First-principles data

r²SCAN gives HoOsIrP2 in P4/nmm, no. 129 a formation energy of -1.0 eV atom⁻¹.
r²SCAN predicts that Na2ZnS2 in Ibam, no. 72 has a formation energy of -1.2 eV atom⁻¹.
HSE06+D3 predicts that Na2PbHg3Cl12 in C2/m, no. 12 has a formation energy of -1.1 eV atom⁻¹.
Experimentally, NiF2 (P42/mnm) has a formation enthalpy of -157.2 kcal/mol, or -2.272 eV/atom (298 K). r²SCAN gives rutile NiF2 in P42/mnm a formation energy of -2.3 eV atom⁻¹.